DFT results

SCAN gives a neutral O vacancy (site 1 of 4) in ordered Mg0.875Zn0.125O [P4/mmm, No. 123] (32-atom supercell, elemental reference states) (remark: doubtful: it includes the strain energy of another functional's geometry) an E_form of 6.72 eV. GGA-PBEsol predicts that the neutral O self-interstitial in TiMg4SiO8 [C2/m, No. 12] (28-atom supercell, elemental reference states) has an E_form of 0.98 eV. SevenNet-l3i5 (machine-learned potential) gives a neutral Au vacancy (site 1 of 3) in Au4Sr2Ge3As [P-4m2, No. 115] (30-atom supercell, elemental reference states) an E_form of 0.84 eV. vdW-DF-C09 predicts that a neutral Sc vacancy (site 4 of 4) in Al2HfSc9 [P4/mmm, No. 123] (24-atom supercell, elemental reference states) (remark: doubtful: it includes the strain energy of another functional's geometry) has an E_form of 2.19 eV. HSE06 hybrid DFT predicts that a neutral In-on-Ga antisite in In3GaN2As2 [Cm] (48-atom cell, from the pure elements) (remark: doubtful: it includes the strain energy of another functional's geometry) has an E_form of 0.61 eV. SG4 predicts that a neutral Ru vacancy (site 2 of 2) in Ru3CoRh2Al6 [Cmmm] (36-atom cell, from the pure elements) (remark: doubtful: it includes the strain energy of another functional's geometry) has an E_form of 1.97 eV. PET-MAD-S 1.6 (machine-learned potential) predicts that a neutral Rh vacancy in RhIr7 [Fm-3m, No. 225] (Rh-rich environment, 32 atoms per supercell) has an E_form of 1.96 eV. r2SCAN meta-GGA gives a neutral Sb vacancy (site 3 of 3) in ordered In0.8Al0.2P0.4Sb0.6 [P1, No. 1] (30-atom supercell, elemental reference states) (remark: doubtful) an E_form of 2.47 eV. PET-MAD-S 1.6 (machine-learned potential) gives a neutral Si vacancy (site 2 of 8) in SiGe [R3m] (48-atom cell, Si-rich) an E_form of 3.20 eV. MS1 gives a neutral Si vacancy (4-fold site) in Si6C5Ge [C222, No. 21] (48-atom supercell, elemental reference states) (remark: doubtful: it includes the strain energy of another functional's geometry) an E_form of 5.78 eV. GGA-PBEsol gives a neutral N vacancy (site 3 of 3) in AlIn3N3As [P3m1, No. 156] (32-atom supercell, elemental reference states) an E_form of 1.98 eV. MS-PBEl predicts that a neutral C vacancy (site 2 of 3) in HfCrCN [P3m1, No. 156] (48-atom supercell, elemental reference states) (remark: doubtful: it includes the strain energy of another functional's geometry) has an E_form of 1.40 eV. AM05 gives a neutral Se vacancy (site 2 of 3) in Mg2Zn4S3Se3 [Pm] (24-atom cell, from the pure elements) (remark: doubtful: it includes the strain energy of another functional's geometry) an E_form of 3.78 eV. rVV10 predicts that a neutral Xe interstitial in Ru2Cl5I [Amm2] (32-atom cell, from the pure elements) has an E_form of 2.75 eV. PET-OMat-S (machine-learned potential) gives a neutral Cd antisite on the Ca site in CaH2CdO2Cl2 [P3m1, No. 156] (32-atom supercell, elemental reference states) an E_form of 4.12 eV. PET-OMAD-S (machine-learned potential) predicts that a neutral H interstitial in La6Ir2PtNi [R3] (30-atom cell, from the pure elements) has an E_form of -0.99 eV. SevenNet-l3i5 (machine-learned potential) predicts that a neutral Te vacancy in HfPTe [C2/m, No. 12] (30-atom supercell, elemental reference states) (remark: doubtful: it relaxed to a cell whose proportions differ from the given one's by over 8%) has an E_form of 1.56 eV. HSE06 hybrid DFT gives a neutral Na vacancy in RuLuNaH6 [F-43m, No. 216] (36-atom supercell, elemental reference states) (remark: doubtful: it includes the strain energy of another functional's geometry) an E_form of 4.02 eV. r2SCAN meta-GGA predicts that a neutral As antisite on the Ga site (site 1 of 8) in ordered GaP0.25As0.75 [Cm, No. 8] (32-atom supercell, elemental reference states) has an E_form of 2.57 eV. r2SCAN meta-GGA gives a neutral I vacancy (6-fold site) in ordered Cs0.5Li0.5I [P4/nmm, No. 129] (64-atom supercell, elemental reference states) an E_form of 4.01 eV. HSE06 hybrid DFT predicts that neutral interstitial Cu in Sn2Ge5Si5 [P-4m2, No. 115] (48-atom supercell, elemental reference states) (remark: doubtful: it includes the strain energy of another functional's geometry) has an E_form of 1.56 eV. optPBE-vdW gives a neutral Te vacancy (site 3 of 9) in InSb5Te9 [P1, No. 1] (30-atom supercell, elemental reference states) (remark: doubtful: it includes the strain energy of another functional's geometry) an E_form of 1.41 eV. r2SCAN meta-GGA gives a neutral Mn vacancy in MnCrWNb [F-43m, No. 216] (32-atom supercell, elemental reference states) an E_form of 2.15 eV. r2SCAN meta-GGA gives a neutral I antisite on the Cu site in a sheet of cuprous iodide (CuI) (I-rich environment, 36 atoms per supercell) (remark: doubtful: a label or description may not fit the structure that was computed) an E_form of -0.17 eV. GGA-PBEsol predicts that a neutral Te antisite on the I site in Cs2TeCl4I2 [I4/m, No. 87] (36-atom supercell, elemental reference states) has an E_form of 2.07 eV. HSE06 hybrid DFT gives a neutral S vacancy (next to 1 Cd and 5 Pb) in SnCdPb6S8 [P2/m, No. 10] (32-atom supercell, elemental reference states) (remark: doubtful: it includes the strain energy of another functional's geometry) an E_form of 2.28 eV. r2SCAN meta-GGA gives a neutral P vacancy (site 4 of 4) in ordered In0.875Ga0.125P [Fmm2, No. 42] (32-atom supercell, elemental reference states) an E_form of 2.87 eV. GGA-PBEsol gives a neutral Ge vacancy in AlCa2GeP [P21/m, No. 11] (30-atom supercell, elemental reference states) (remark: doubtful: it relaxed to a cell whose proportions differ from the given one's by over 8%) an E_form of 2.23 eV. MACE-MPA-0 (machine-learned potential) predicts that the neutral Ir self-interstitial in IrPtBaGe2 [I-4m2, No. 119] (25-atom supercell, elemental reference states) has an E_form of 1.68 eV. HSE06 hybrid DFT predicts that a neutral H interstitial in ZrV4Ru5 [P4/mmm] (40-atom cell, from the pure elements) (remark: doubtful: it includes the strain energy of another functional's geometry) has an E_form of -0.43 eV. r2SCAN meta-GGA predicts that a neutral Ag vacancy in Ag3Mg4 [R-3, No. 148] (Ag-rich environment, 28 atoms per supercell) has an E_form of 0.81 eV. GGA-PBEsol gives a neutral Mg vacancy (next to 2 Hf and 10 Mg) in HfMg14Ca [P-6m2, No. 187] (32-atom supercell, elemental reference states) an E_form of 1.47 eV.